Calculated properties

We ran r2SCAN+rVV10 on a surface O atom (bonded to 3 Zr, and to Hf of the adsorbate; 0.6 Å below the adsorbate-free surface's top heavy atom) beside intact adsorbed HfBr4 on hydroxylated monoclinic ZrO2 (-111) facet with 4.5 μ-OH groups per nm² (adsorbed at an areal density of 0.75/nm²) (remark: a bond of the surface opens) and found that its length of the shortest oxygen–zirconium bond is 2.24 Å, its longest O–Zr bond length is 2.61 Å and its surface–adsorbate O–Hf bond length is 2.08 Å.